Computed values

1. tetragonal RbAgCuBr$_4$ (P4$_2$/mmc, tetragonal): GGA-PBEsol unit-cell edge length a 7.127 Å, c 9.449 Å, ρ$_{calc}$ 3.990 g/cm3, mean nearest-neighbour distance 2.596 Å, minimum first-shell coordination distance d$_{min}$ of Br 2.420 Å, maximum distance from Br to its first-shell neighbors 2.619 Å
2. cubic ScGa$_3$N$_4$ (Pm-3m, cubic): GGA-PBE unit-cell edge length a 4.357 Å, ρ$_{calc}$ 6.226 g/cm3, mean nearest-neighbour distance 2.179 Å
3. rhombohedral BiAlO$_3$ (R3m, rhombohedral), +2.4% biaxial strain in the (0001) plane: r²SCAN unit-cell edge length a 5.498 Å, c 6.682 Å, ρ$_{calc}$ 8.086 g/cm3, mean nearest-neighbour distance 1.955 Å, lattice strain perpendicular to the (0001) planes -0.517 % [lab value: unstrained BiAlO3 (perovskite, R3c): density = 8.201 g/cm³ (from unit-cell volume)]
4. tetragonal Ba$_2$ZrTiO$_6$ (P4/mmm, tetragonal), -1% biaxial strain in the (001) plane: GGA-PBE unit-cell edge length a 5.772 Å, c 4.187 Å, ρ$_{calc}$ 6.068 g/cm3, mean nearest-neighbour distance 2.194 Å, minimum first-shell coordination distance d$_{min}$ of Zr 2.094 Å, maximum distance from Zr to its first-shell neighbors 2.105 Å
5. trigonal WNiP$_8$ (P-31c, trigonal): GGA-PBE unit-cell edge length a 6.245 Å, c 8.783 Å
6. trigonal GaAlN$_2$ (P3m1, trigonal), P3m1 order with 25% unlike pairs: GGA-PBE unit-cell edge length a 3.173 Å, c 20.55 Å, ρ$_{calc}$ 4.625 g/cm3, mean nearest-neighbour distance 1.925 Å
7. trigonal Al$_2$PAs (P3m1, trigonal), -1.5% biaxial strain in the (11-20) plane: GGA-PBEsol unit-cell edge length a 3.900 Å, c 19.11 Å, ρ$_{calc}$ 3.123 g/cm3, mean nearest-neighbour distance 2.378 Å, minimum first-shell coordination distance d$_{min}$ of P 2.357 Å, maximum distance from P to its first-shell neighbors 2.387 Å
8. rhombohedral FeBr$_3$ (iron(III) bromide) (R-3, rhombohedral), -2.4% biaxial strain in the (0001) plane: rVV10 unit-cell edge length a 6.324 Å, c 18.09 Å, ρ$_{calc}$ 4.699 g/cm3, mean nearest-neighbour distance 2.484 Å, minimum first-shell coordination distance d$_{min}$ of Fe 2.484 Å, maximum distance from Fe to its first-shell neighbors 2.633 Å [lab value: unstrained FeBr3 (hexagonal, R-3): density = 4.5 g/cm³; unstrained FeBr3 (α-TiCl3 type, R-3): a = 6.42, c = 18.4 Å (X-ray diffraction)]